Computed values

BeO (space group P63mc), (0001) surface, wurtzite structure, 21.9 Å slab, with a stepped cut in a cell of 5.39 × 5.39 Å at 60° by DFT (r2SCAN) (remark: may depend on the slab's thickness; on a k-mesh that may miss the band edges) -> calculated slab band gap including surface states 3.59 eV
fluorinated α-Al2O3(0001) slab with 15.3 nm⁻² bridging F, recoil ejection of F from the surface, 50° off-normal (outward) kick at a random open azimuth on the outermost F atom, 2-fold F-Al bonded to the surface, 1.37 nm² surface cell at 0 K by DFT (r2SCAN) (remark: on a coarse k-mesh that may miss the band edges) -> calculated initial band gap of the slab (before the kick) 7.76 eV
β-Si3N4 (10-10), starting from the bare surface, with 3 O in place of 2 N at 0.8 per nm², recoil ejection of O from the surface, O recoil perpendicular to and away from the surface, outermost site, 2 O–Si surface bonds, cell area 1.32 nm², 0 K by DFT (r2SCAN) (remark: on a coarse k-mesh that may miss the band edges) -> calculated initial band gap of the slab (before the kick) 2.25 eV
initially bare Ge(100), with buckled dimers (p(2×2)), then modified (added HF: 4.7 per nm²), recoil ejection of F from the surface, kick along the outward normal to the F atom, which has 1 F-Ge bond to the surface and is outermost, 1.28 nm² cell at 0 K by DFT (r2SCAN) (remark: on a coarse k-mesh that may miss the band edges) -> calculated initial band gap of the slab (before the kick) 1.62 eV
germanium dioxide (GeO2) (space group No. 136), (100) slab, rutile phase, relaxed 1×1 slab, thickness 17.7 Å, interlayer spacing at the cut 0.50 Å, O termination on both faces by DFT (r2SCAN) (remark: on a k-mesh that may miss the band edges) -> calculated slab band gap including surface states 2.63 eV
fluorinated rutile SnO2(110), with 4.7 terminal F and 4.7 bridging F per nm², recoil ejection of F from the surface, outward normal impulse on an outermost fluorine atom bound to 1 surface tin atom, 1.29 nm² simulation cell at 0 K by DFT (r2SCAN) (remark: on a coarse k-mesh that may miss the band edges) -> calculated initial band gap of the slab (before the kick) 2.16 eV